Calculated properties

Crystal; Symmetry; Theory; Tuned short-range Fock exchange fraction α [%]; Spread of the Wannier function used for tuning [Å²]
Rb6BaCa4Zr3O14; C2/m; an optimally tuned hybrid (PBE-based); 26.2; 1.32
wurtzite MgTe; P63mc; an optimally tuned hybrid (PBE-based); 43.1; 2.84
Zr₃Mg₂CaN₆; R3m; an optimally tuned hybrid (PBE-based); 16.1; 2.08
Sr6Cd2As2S5; R-3m; an optimally tuned hybrid (PBE-based); 24.5; 4.08